Si0.5Ge0.5(100) with OH on each dimer's Si and H on its Ge, on alternate sides of the row, reaction O-H* + MoO2Cl2 → O-MoOCl2(OH)*, 1.22 nm² of surface per supercell by HSE06-D3(BJ)//r2SCAN+rVV10 (remark: r2SCAN+rVV10 missed its lab check on barriers; a lower, reacted state exists; its electronic state is in doubt; one random arrangement of the alloy) → activation barrier (from the adsorbed state) 1.22 eV
a-Al2O3 (7.2 OH nm⁻²) holding the O-Ru(C5H5)* left by the reaction of bis(cyclopentadienyl)ruthenium with O-H*, which releases cyclopentadiene, reaction Ru(C5H5)* + H2 → RuH* + CpH, 1.11 nm² of surface per supercell by ωB97M-V//r2SCAN+rVV10 (remark: not checked against measurements; a bond of the adsorbed molecule is much longer than in the gas; a lower path may exist; one patch of a glass that a learned potential made; the slab has a lower form) → activation barrier (from the adsorbed state) 1.43 eV
bare Co(0001), reaction Ru(EtCp)(dmpd) → Ru(EtCp)* + dmpd* (Ru(EtCp)(dmpd) = (2,4-dimethylpentadienyl)(ethylcyclopentadienyl)ruthenium), 0.84 nm² cell by optB88-vdW//r2SCAN+rVV10 (remark: r2SCAN+rVV10 missed its lab check on barriers; a lower, reacted state exists; crowded by its periodic images) → activation barrier (from the adsorbed state) 0.56 eV
TiN(111), with a full layer of O in the places of the next N, and H on one O in three, carrying the product of O-H* + WCl5 → O-WCl4* + HCl, reaction WCl4* + H2 → WHCl3* + HCl, 0.93 nm² cell by r2SCAN+rVV10 (remark: not checked against measurements; a lower path may exist; the precursor's own reaction is doubtful) → activation barrier (from the adsorbed state) 0.99 eV, transition-state energy (relative to the separated reactants) 0.93 eV
amorphous MoO3 with 4.1 OH per nm² (a model of molybdenum's native oxide), reaction O-[C4H12NSi]* + Ru(EtCp)2 → O-Ru(EtCp)* + [C4H12NSi]EtCp (Ru(EtCp)2 = bis(ethylcyclopentadienyl)ruthenium) at a full inhibitor layer of bis(dimethylamino)dimethylsilane (bound by SiMe2(NMe2)2 + H* → SiC4H12N* + C2H7N; 2.0 per nm²), less one molecule per cell,, 1.46 nm² cell by optB88-vdW//r2SCAN+rVV10 (remark: not checked against measurements; from a constrained structure, not a true saddle; its electronic state is in doubt; one patch of a glass that a learned potential made; the adsorbed precursor is ionized, so this holds only at about one per cell) → activation barrier (from the adsorbed state) 3.43 eV
disordered RuO2 on Ru(0001) with an OH density of 3.8 nm⁻² (ruthenium native-oxide model), reaction C6H6N* + H2O → aniline + OH* at a full inhibitor layer of aniline (bound by aniline + OH* → C6H6N* + H2O; 3.8 per nm²), 1.57 nm² of surface per supercell by r2SCAN+rVV10 (remark: this method missed its lab check on layers' densities and losses; a higher saddle may lie on the way; its electronic state is in doubt; one patch of a glass that a learned potential made) → activation barrier (from the adsorbed state) 1.15 eV
clean C54-TiSi2(001) surface, reaction Ru(PhEt)(Et-chd) → C16H21Ru* + H* (by C-H scission, with further changes of bonds; Ru(PhEt)(Et-chd) = (1-ethyl-1,4-cyclohexadiene)(ethylbenzene)ruthenium), 1.57 nm² of surface per supercell by optB88-vdW//r2SCAN+rVV10 (remark: r2SCAN+rVV10 missed its lab check on barriers; a lower path may exist; crowded by its periodic images; other bonds change too; the adsorbed molecule has a nearly broken bond; the slab has a lower form) → activation barrier (from the adsorbed state) 0.80 eV
bare Rh(111) surface, reaction Hf(NMe2)4 → Hf(NMe2)3* + NMe2* (Hf(NMe2)4 = tetrakis(dimethylamido)hafnium), 0.99 nm² of surface per supercell by r2SCAN+rVV10 (remark: this method missed its lab check on barriers; crowded by its periodic images; r2SCAN+rVV10's magnetism here may be an artefact) → activation barrier (from the adsorbed state) 0.83 eV, transition-state energy (relative to the separated reactants) -3.24 eV
bare W(110), reaction C4H11Si* → C4H9* + H2Si* at a full inhibitor layer of butylsilane (bound by SiH3(nBu) → SiC4H11* + ½ H2; 4.7 per nm²), 1.48 nm² cell by optB88-vdW//r2SCAN+rVV10 (remark: r2SCAN+rVV10 missed its lab check on layers' densities and losses; a higher saddle may lie on the way) → activation barrier 2.07 eV
hydroxylated monoclinic ZrO2(-111), with 4.5 bridging OH per nm², reaction MoO2(acac)2 → MoO2(acac)* + acac* (MoO2(acac)2 = bis(acetylacetonato)dioxomolybdenum), 1.33 nm² cell by HSE06-D3(BJ)//r2SCAN+rVV10 (remark: r2SCAN+rVV10 missed its lab check on barriers; a lower path may exist; includes a rearrangement of the surface; the saddle may be that of another motion) → activation barrier (from the adsorbed state) 0.86 eV
bare Mo(110) surface, reaction C4H11OSi* → CH3* + C3H8OSi* at a full inhibitor layer of methoxytrimethylsilane (bound by SiMe3(OMe) → SiC4H11O* + ½ H2; 2.6 per nm²), 1.54 nm² of surface per supercell by rev-vdW-DF2//r2SCAN+rVV10 (remark: r2SCAN+rVV10 missed its lab check on layers' densities and losses; a higher saddle may lie on the way; other bonds change too) → activation barrier 0.72 eV
amorphous Si3N4, surface groups: 4.3 NH2/nm² + 4.3 NH/nm², reaction N-H* + Ir(MeCp)(chd) → N-Ir(MeCp)(chd·H)* (Ir(MeCp)(chd) = (1,3-cyclohexadiene)(methylcyclopentadienyl)iridium), 1.16 nm² of surface per supercell by rev-vdW-DF2//r2SCAN+rVV10 (remark: r2SCAN+rVV10 missed its lab check on barriers; its edge-sharing tetrahedra may be unusually reactive; one patch of a glass that a learned potential made; the saddle may be that of another motion; the slab has a lower form) → activation barrier (from the adsorbed state) 1.99 eV, transition-state energy (relative to the separated reactants) 1.18 eV
amorphous SiO2 surface with 4.1 OH per nm², after Ru(cymene)(chd) adsorption via H transfer from O-H* to chd, giving O-Ru(cymene)(chd·H)*, reaction Ru(cymene)(chd·H)* + H2 → Ru(chd·H)(H2)* + cymene (with further changes of bonds), 1.45 nm² of surface per supercell by rev-vdW-DF2//r2SCAN+rVV10 (remark: not checked against measurements; a lower path may exist; one patch of a glass that a learned potential made; the precursor's own reaction is doubtful; the saddle covers only part of the step; the slab has a lower form) → activation barrier (from the adsorbed state) 1.35 eV, transition-state energy (relative to the separated reactants) 1.21 eV
amorphous HfO2 with 6.7 OH per nm², reaction OctPO3H2 → C8H18O3P* + H* (by O-H scission; OctPO3H2 = octylphosphonic acid), 2.39 nm² cell by rev-vdW-DF2//r2SCAN+rVV10 (remark: r2SCAN+rVV10 missed its lab check on barriers; a lower path may exist; one patch of a glass that a learned potential made) → activation barrier (from the adsorbed state) 0.04 eV, transition-state energy (relative to the separated reactants) -2.01 eV
Cu2O(100) with 5.6 bridging OH per nm² (a model of copper's native oxide), carrying the product of O-H* + Mo(NMe2)4 → O-Mo(NMe2)3* + HNMe2, reaction Mo(NMe2)3* + H2 → MoH(NMe2)2* + HNMe2, 1.43 nm² of surface per supercell by r2SCAN+rVV10 (remark: not checked against measurements; its electronic state is in doubt) → activation barrier (from the adsorbed state) 0.96 eV, transition-state energy (relative to the separated reactants) 0.91 eV
bare Cu(111) surface, reaction C2F3O2* + H2 → CF3COOH + H* at a full inhibitor layer of CF3COOH (bound by CF3COOH → C2O2F3* + ½ H2; 6.1 per nm²), 1.48 nm² of surface per supercell by r2SCAN+rVV10 (remark: this method missed its lab check on layers' densities and losses) → activation barrier (from the adsorbed state) 0.72 eV, transition-state energy (relative to the separated reactants) 0.69 eV, reaction energy (from the separated reactants to the adsorbed products) -0.11 eV, reaction energy (from the separated reactants to the separated products) 0.80 eV, desorption energy of the gaseous product 0.91 eV